DFT results

- Mg8AuZn2 (C2/m, #12): DFT (r2SCAN) electrons per atom (filled shells, Au 5d) 9.8, band centre from the Fermi level (filled shells, Au 5d) -5.30 eV, electrons per atom (filled shells, Zn 3d) 10, band centre from the Fermi level (filled shells, Zn 3d) -7.59 eV
- CrThO4(IO3)2 (P2_12_12_1, #19): DFT (r2SCAN) mean Bader charge (Cr) 2.20 e, mean Bader charge (Th) 2.97 e, mean Bader charge (I) 2.76 e, mean Bader charge (O) -1.07 e
- K3Sr(BO3)2 (P-3m1, #164): DFT (r2SCAN) nearest neighbours (B–O) 1.37 Å, nearest neighbours (Sr–O) 2.48 Å, nearest neighbours (K–O) 2.70 Å
- K3Tl3MgBr8 (R-3m, #166): r2SCAN+rVV10 distance to the next valence band 0.14 eV